Computed values

crystal  case  method  remark  leading-edge position of the O K-edge XAS at σ$_{abs}$ = 0.25 Mb [eV]  centroid energy of the O K-edge absorption spectrum between 528 and 548 eV [eV]  O K-edge XANES peak energy (peak 1 of 5) [eV]  energy of the 2nd of 5 peaks in the O K-edge XANES [eV]  E$_{peak}$ (O K-edge absorption, peak 3 of 5) [eV]  E$_{peak}$ (O K-edge XAS, peak 4 of 5) [eV]
a-InGaZnO$_4$ (low density, 5.53 g/cc)  O atom (neighbours In at 2.03 Å (which has 6 O), In at 2.04 Å (5 O), In at 2.19 Å (5 O)), pristine, quenched model 4, 1 eV broadening, energies calibrated against the measured ZnO peak  r2SCAN with half a core hole  such values missed their lab check; a learned potential made the glass  530.77  538.42  532.9  536.7  539.3  540.8